First-principles data

Calculations on Sc3InS6 (space group R3) with r2SCAN meta-GGA yield a maximum directional lattice thermal conductivity at room temperature from the Boltzmann transport equation with r2SCAN of 3.14 W/mK. With the Boltzmann equation for a metal (r2SCAN, scaled by Ziman's formula, with PBEsol's spin-orbit correction), we obtain for ordered Hf2In0.5Ga0.5C (space group P-6m2) (spin-orbit: if heavy) a phonon-limited resistivity at 77 K from the Ziman formula (r2SCAN, including any spin-orbit correction) of 2.71 uOhm cm. Calculations on CsRb5BaSi8O20 (space group Cm) with HSE06 hybrid DFT yield a calculated E_gap of 5.77 eV. Calculations on NaGa3Se5 (space group P21/c) with r2SCAN+rVV10 yield a calculated E_gap of 2.12 eV. With r2SCAN+U, we obtain for MgWO4 (space group C2/m) a calculated E_gap of 3.27 eV. In the lab, MgWO4 (wolframite, P2/c) shows a band gap of 4.06 eV (direct, optical absorption). Calculations on SrCuAl3 (space group I4mm) with r2SCAN meta-GGA yield a logarithmic average phonon frequency ω_log in r2SCAN of 20.3 meV and a λ⟨ω²⟩ (r2SCAN) of 186 meV². Calculations on the (1 1 -1) NaZn2Cr2O10H3 surface (space group C2/m) (spin polarization neglected) with r2SCAN+rVV10 (remark: may be polar) yield a γ_surf of 0.76 J/m2. Calculations on InAl4Bi2Sb3 (space group I-4m2) with HSE06+D3 yield a ΔHf of -0.07 eV per atom.